Computed values

N2H6B2F8 (space group P-1) by r2SCAN+rVV10 → bulk modulus B_0 34 GPa
Al2CaGeO6 (space group R-3) by DFT-HSE06 → computed minimum direct band gap 6.71 eV, computed band gap in the presence of spin-orbit coupling 6.61 eV